antipolar orthorhombic Pbca HfO2 with a scandium cation fraction of 6.25% and a compensating oxygen-vacancy concentration of 1.56% of O sites, film constrained in plane to the (111) net of the polar phase, biaxially strained by +1%, own lowest-energy orientation, alloy modeled by one Hf30Sc2O63 SQS
functional: r2SCAN+rVV10
mean Bader charge of Sc: 2.12 e
mean Bader charge of Hf: 2.73 e
mean Bader charge of O: -1.37 e